First-principles data

inward hopping of O atoms at the stepped (10-15) facet of Ru, 14.8 O/nm² (15/cell), weakest-bound adatom, surface → subsurface (≤ 2.15 Å deep), most stable site of each, rest on the surface
functional: rev-vdW-DF2
remark: not checked against measurements; the highest saddle may be that of a move along the surface
overall activation energy (no ZPE): 2.34 eV
zero-point energy (ZPE) contribution to the activation barrier: -0.02 eV
preexponential factor A at 300 °C: 7.8e+12 s⁻¹

(101) face of α-cristobalite (SiO₂) bearing 4.9 single silanols (≡Si–OH) per square nanometre, reaction O-SiH2I* + O → O-SiHI* + OH (hydrogen abstraction by a radical; following O-H* + SiH2I2 → O-SiH2I* + HI; the grafted Si is bonded to one O of the surface), periodic cell with a 1.63 nm² cross section
functional: HSE06-D3(BJ)//r2SCAN+rVV10
remark: not checked against measurements; a spin crossing wasn't calculated; a structure isn't fully relaxed; no saddle was found
overall ΔE‡ including the desorption step (greatest rise from any state to any that follows it): 0.34 eV